Relaxed structures from a DFT study of these cases:
- the reaction In* + F* + iPrOH(g) → In(OiPr)* + HF(g) at a top In atom (originally bonded to 3 O and 3 F) on fluorinated bixbyite In2O3(111), with 3.4 F per nm²
- the reaction In(OiPr)* + 2 F* → In vacancy + InF2(OiPr)(g) at a top In atom (originally bonded to 3 O and 3 F) on fluorinated bixbyite In2O3(111), with 3.4 F per nm²
- the reaction In* + 3 F* → In vacancy + InF3(g) at a top In atom (originally bonded to 3 O and 3 F) on fluorinated bixbyite In2O3(111), with 3.4 F per nm²
- the reaction In* + 3 F* + iPrOH(g) → In vacancy + InF2(OiPr)(g) + HF(g) at a top In atom (originally bonded to 3 O and 3 F) on fluorinated bixbyite In2O3(111), with 3.4 F per nm²
- a top In atom (originally bonded to 3 O and 3 F) carrying 1 OiPr (the surface has 1 F fewer) on fluorinated bixbyite In2O3(111), with 3.4 F per nm²

They can include metastable forms and reference structures, such as a clean host or a free molecule. Learned potentials proposed many of the starting structures, and made any amorphous part.

A slab (C3F11H7In48O67), relaxed in r2SCAN+rVV10 with the first 43 atoms held:
136
Lattice="14.3236 0 0 -7.1618 12.4046 0 0 0 27.5" pbc="T T F"
F 4.151 0.143 6.001
F 12.12 3.526 6
F 5.206 8.733 6
F -0.077 6.39 6.285
F 1.662 9.144 6.285
F -1.592 9.274 6.285
O 3.451 6.006 6.653
O -3.689 6.41 6.653
O 0.23 12.391 6.653
O 8.844 3.03 6.839
O 5.36 3.228 6.839
O 7.274 6.145 6.839
O 10.521 0.148 6.889
O 2.026 3.216 6.889
O 8.93 9.039 6.889
In -1.907 5.341 7.19
In 3.485 8.084 7.189
In -1.586 11.382 7.19
In 3.672 1.929 7.34
In 7.034 1.99 7.258
In 10.812 2.217 7.339
In 9.079 5.097 7.258
In 5.366 5.315 7.258
In 6.993 8.256 7.339
In -0.003 8.269 7.433
In 1.715 5.209 7.535
In -3.512 8.311 7.535
In 1.789 11.287 7.535
In 0.351 2.24 7.654
In -5.401 10.977 7.653
In 5.042 11.591 7.654
O 1.878 0.639 7.798
O 12.827 1.309 7.797
O 6.772 10.455 7.797
O -0.246 4.362 8.107
O 3.502 10.012 8.106
O -3.265 10.432 8.107
O 5.278 0.785 8.201
O 11.001 4.179 8.202
O 5.2 7.438 8.201
O -1.668 7.31 8.318
O 1.661 7.307 8.317
O -0.001 10.191 8.318
O 7.315 2.242 9.332
O 5.449 4.946 9.329
O 8.719 5.209 9.33
O 10.553 1.846 9.537
O 3.478 2.337 9.538
O 7.445 8.217 9.533
O 1.933 4.872 9.706
O -3.913 8.291 9.709
O 1.968 11.646 9.705
O 0.293 2.021 9.835
O -5.557 11.137 9.83
O 5.261 11.649 9.831
In 2.056 0.865 10.16
In 5.423 1.285 10.209
In 12.538 1.35 10.155
In 10.494 4.052 10.208
In 5.561 7.069 10.211
In 6.881 10.184 10.151
In -0.001 4.138 10.31
In -3.582 10.334 10.312
In 3.573 10.337 10.31
In 7.159 4.133 10.368
In 8.763 1.202 10.477
In 3.823 4.214 10.461
In 1.78 6.919 10.467
In 8.895 6.983 10.464
In -2.064 7.399 10.471
In 0.273 10.491 10.47
O -0.299 6.251 10.787
O 1.886 9.021 10.78
O -1.605 9.537 10.79
O -1.928 3.399 10.928
O 5.182 9.043 10.937
O -3.26 12.374 10.935
O 6.882 0.048 11.134
O 10.838 5.935 11.128
O 3.757 6.42 11.121
O 5.599 3.041 11.38
O 8.886 3.325 11.382
O 6.992 6.033 11.381
O 1.654 0.951 12.312
O 12.652 0.961 12.295
O 7.183 10.476 12.281
O 9.138 0.841 12.482
O 0.255 3.933 12.51
O 3.331 4.076 12.463
O 9.02 7.482 12.465
O -3.886 10.22 12.521
O 3.603 10.664 12.495
O 1.487 6.967 12.825
O -1.876 7.631 12.828
O 0.38 10.21 12.833
In -0.355 6.033 12.97
In 2.113 9.08 12.961
In -1.761 9.695 12.974
In -1.709 3.063 13.09
In 5.36 9.434 13.11
In -3.66 12.351 13.1
In 7.144 12.393 13.183
In 7.339 0.011 13.328
In 3.502 6.047 13.315
In 10.641 6.348 13.322
In 1.896 2.922 13.438
In 8.738 9.301 13.437
In 10.857 0.174 13.47
In 8.964 2.959 13.462
In 5.242 3.165 13.46
In 7.274 6.292 13.461
O 3.796 8.123 13.736
O -2.023 5.058 13.751
O -1.772 11.629 13.753
O 7.058 2.117 13.878
O 8.957 5.059 13.877
O 5.462 5.237 13.878
O 3.669 1.842 14.007
O 10.894 2.27 14.013
O 6.915 8.314 14.024
F 0.069 1.914 14.335
F -5.57 11.391 14.357
O 5.498 11.477 14.39
F 2.18 4.748 14.642
F -4.149 8.14 14.646
F 1.949 11.93 14.678
C 5.622 11.33 15.842
H 4.951 9.265 15.863
H 3.657 10.475 16.047
H 6.662 11.039 16.034
H 13.147 1.04 16.143
H 11.45 0.55 16.325
C 4.692 10.23 16.305
C 12.488 0.251 16.509
H 4.751 10.121 17.389
H 12.62 0.167 17.589

A slab (C3F11H7In48O67), relaxed in r2SCAN+rVV10 with the first 43 atoms held:
136
Lattice="14.3236 0 0 -7.1618 12.4046 0 0 0 27.5" pbc="T T F"
F 4.151 0.143 6.001
F 12.12 3.526 6
F 5.206 8.733 6
F -0.077 6.39 6.285
F 1.662 9.144 6.285
F -1.592 9.274 6.285
O 3.451 6.006 6.653
O -3.689 6.41 6.653
O 0.23 12.391 6.653
O 8.844 3.03 6.839
O 5.36 3.228 6.839
O 7.274 6.145 6.839
O 10.521 0.148 6.889
O 2.026 3.216 6.889
O 8.93 9.039 6.889
In -1.907 5.341 7.19
In 3.485 8.084 7.189
In -1.586 11.382 7.19
In 3.672 1.929 7.34
In 7.034 1.99 7.258
In 10.812 2.217 7.339
In 9.079 5.097 7.258
In 5.366 5.315 7.258
In 6.993 8.256 7.339
In -0.003 8.269 7.433
In 1.715 5.209 7.535
In -3.512 8.311 7.535
In 1.789 11.287 7.535
In 0.351 2.24 7.654
In -5.401 10.977 7.653
In 5.042 11.591 7.654
O 1.878 0.639 7.798
O 12.827 1.309 7.797
O 6.772 10.455 7.797
O -0.246 4.362 8.107
O 3.502 10.012 8.106
O -3.265 10.432 8.107
O 5.278 0.785 8.201
O 11.001 4.179 8.202
O 5.2 7.438 8.201
O -1.668 7.31 8.318
O 1.661 7.307 8.317
O -0.001 10.191 8.318
O 7.312 2.245 9.331
O 5.448 4.948 9.33
O 8.718 5.21 9.329
O 10.554 1.846 9.536
O 3.477 2.337 9.538
O 7.444 8.221 9.537
O 1.934 4.871 9.707
O -3.912 8.288 9.706
O 1.971 11.645 9.706
O 0.293 2.024 9.832
O -5.561 11.137 9.834
O 5.261 11.648 9.833
In 2.053 0.867 10.163
In 5.418 1.286 10.209
In 12.54 1.351 10.153
In 10.495 4.052 10.208
In 5.561 7.073 10.213
In 6.881 10.187 10.163
In -0.001 4.138 10.311
In -3.579 10.333 10.308
In 3.576 10.332 10.31
In 7.158 4.135 10.368
In 8.76 1.204 10.467
In 3.824 4.214 10.462
In 1.78 6.918 10.467
In 8.895 6.983 10.461
In -2.063 7.397 10.47
In 0.275 10.49 10.469
O -0.297 6.248 10.788
O 1.89 9.019 10.78
O -1.6 9.532 10.783
O -1.928 3.4 10.929
O -3.265 12.375 10.935
O 5.188 9.044 10.95
O 6.879 0.047 11.129
O 10.839 5.935 11.127
O 3.757 6.423 11.124
O 5.597 3.042 11.38
O 8.886 3.329 11.381
O 6.991 6.033 11.381
O 1.644 0.965 12.309
O 12.658 0.964 12.288
O 7.172 10.489 12.308
O 9.132 0.847 12.469
O 0.253 3.929 12.517
O 3.33 4.078 12.464
O 9.019 7.475 12.464
O -3.877 10.201 12.499
O 3.605 10.659 12.498
O 1.488 6.966 12.827
O -1.873 7.628 12.826
O 0.381 10.209 12.828
In -0.355 6.031 12.972
In 2.112 9.077 12.96
In -1.76 9.692 12.967
In -1.71 3.061 13.094
In 5.359 9.434 13.132
In -3.667 12.346 13.1
In 14.306 0.001 13.206
In 7.331 0.014 13.321
In 3.503 6.047 13.318
In 10.643 6.346 13.32
In 10.853 0.18 13.439
In 1.897 2.92 13.44
In 8.747 9.299 13.426
In 8.964 2.958 13.461
In 5.24 3.165 13.459
In 7.277 6.289 13.46
O 3.794 8.125 13.75
O -1.777 11.626 13.747
O -2.024 5.056 13.751
O 7.056 2.119 13.876
O 8.959 5.056 13.878
O 5.463 5.238 13.88
O 3.669 1.842 14.006
O 10.895 2.261 14.016
O 6.926 8.315 14.028
F -5.474 11.42 14.305
F 0.061 1.899 14.36
O 5.466 11.526 14.418
F 2.181 4.747 14.644
F -4.145 8.142 14.641
F 1.924 11.949 14.659
H 3.39 10.648 15.848
C 5.382 11.499 15.881
H 4.707 9.453 15.993
H 12.194 0.09 16.188
H 7.124 10.269 16.165
H -6.863 12.017 16.214
C 4.369 10.45 16.29
C 6.743 11.243 16.487
H 4.248 10.452 17.375
H 6.663 11.23 17.575

A slab (C3F11H7In48O67), relaxed in r2SCAN+rVV10 with the first 43 atoms held:
136
Lattice="14.3236 0 0 -7.1618 12.4046 0 0 0 27.5" pbc="T T F"
F 4.151 0.143 6.001
F 12.12 3.526 6
F 5.206 8.733 6
F -0.077 6.39 6.285
F 1.662 9.144 6.285
F -1.592 9.274 6.285
O 3.451 6.006 6.653
O -3.689 6.41 6.653
O 0.23 12.391 6.653
O 8.844 3.03 6.839
O 5.36 3.228 6.839
O 7.274 6.145 6.839
O 10.521 0.148 6.889
O 2.026 3.216 6.889
O 8.93 9.039 6.889
In -1.907 5.341 7.19
In 3.485 8.084 7.189
In -1.586 11.382 7.19
In 3.672 1.929 7.34
In 7.034 1.99 7.258
In 10.812 2.217 7.339
In 9.079 5.097 7.258
In 5.366 5.315 7.258
In 6.993 8.256 7.339
In -0.003 8.269 7.433
In 1.715 5.209 7.535
In -3.512 8.311 7.535
In 1.789 11.287 7.535
In 0.351 2.24 7.654
In -5.401 10.977 7.653
In 5.042 11.591 7.654
O 1.878 0.639 7.798
O 12.827 1.309 7.797
O 6.772 10.455 7.797
O -0.246 4.362 8.107
O 3.502 10.012 8.106
O -3.265 10.432 8.107
O 5.278 0.785 8.201
O 11.001 4.179 8.202
O 5.2 7.438 8.201
O -1.668 7.31 8.318
O 1.661 7.307 8.317
O -0.001 10.191 8.318
O 7.31 2.245 9.33
O 5.449 4.946 9.33
O 8.719 5.212 9.331
O 10.557 1.844 9.538
O 3.477 2.337 9.537
O 7.443 8.218 9.536
O 1.935 4.874 9.705
O -3.913 8.29 9.706
O 1.972 11.645 9.706
O 0.293 2.021 9.834
O -5.561 11.138 9.833
O 5.258 11.648 9.832
In 2.056 0.866 10.164
In 5.414 1.281 10.213
In 12.542 1.346 10.164
In 10.497 4.051 10.209
In 5.563 7.064 10.208
In 6.879 10.186 10.152
In -0.002 4.14 10.308
In -3.579 10.336 10.31
In 3.574 10.336 10.31
In 7.16 4.134 10.369
In 8.758 1.205 10.462
In 3.824 4.213 10.461
In 1.783 6.921 10.469
In 8.896 6.986 10.467
In -2.065 7.399 10.469
In 0.276 10.489 10.467
O -0.297 6.254 10.784
O 1.895 9.024 10.788
O -1.598 9.532 10.781
O -1.927 3.391 10.935
O 5.176 9.037 10.928
O -3.268 12.377 10.949
O 6.878 0.044 11.125
O 10.839 5.935 11.129
O 3.759 6.421 11.127
O 5.599 3.039 11.381
O 8.886 3.328 11.38
O 6.994 6.033 11.381
O 12.663 0.944 12.311
O 1.649 0.966 12.309
O 7.154 10.482 12.289
O 9.123 0.846 12.464
O 0.261 3.947 12.5
O 3.335 4.074 12.463
O 9.02 7.487 12.469
O -3.876 10.199 12.498
O 3.628 10.66 12.517
O 1.488 6.97 12.827
O -1.874 7.631 12.828
O 0.381 10.211 12.826
In -0.356 6.035 12.967
In 2.112 9.083 12.971
In -1.759 9.696 12.961
In -1.702 3.058 13.1
In 5.361 9.394 13.093
In -3.69 12.331 13.129
In 7.166 12.389 13.21
In 7.331 0.011 13.318
In 3.502 6.045 13.32
In 10.641 6.343 13.321
In 10.842 0.184 13.44
In 1.892 2.926 13.427
In 8.736 9.311 13.439
In 8.958 2.956 13.459
In 5.234 3.159 13.459
In 7.276 6.285 13.461
O -2.022 5.054 13.748
O 3.791 8.125 13.751
O -1.775 11.628 13.751
O 7.051 2.113 13.878
O 8.956 5.052 13.875
O 5.461 5.232 13.877
O 3.657 1.841 14.027
O 10.89 2.258 14.006
O 6.912 8.305 14.015
F 0.009 1.953 14.309
O -5.561 11.371 14.421
F 5.48 11.51 14.362
F 2.177 4.745 14.641
F 1.954 11.921 14.643
F -4.151 8.103 14.659
H -3.749 10.026 15.849
C -5.493 11.308 15.884
H -3.386 11.767 15.984
H 0.158 0.418 16.223
H 1.829 1.03 16.172
H 8.155 10.498 16.191
C -4.073 10.971 16.289
C 1.192 0.201 16.493
H -4.006 10.872 17.374
H 1.247 0.138 17.582

A molecule (C3F2H7InO), relaxed in r2SCAN+rVV10:
14
C3F2H7InO
In -0.168 0.829 -2.039
F 1.344 1.95 -1.547
F -0.787 1.183 -3.836
O -1.014 -0.527 -0.892
C -0.485 -0.663 0.43
C -0.66 0.623 1.217
C 0.962 -1.12 0.392
H -1.102 -1.45 0.882
H -0.036 1.416 0.784
H -1.702 0.942 1.202
H -0.349 0.501 2.256
H 1.061 -2.028 -0.203
H 1.342 -1.32 1.396
H 1.594 -0.335 -0.043
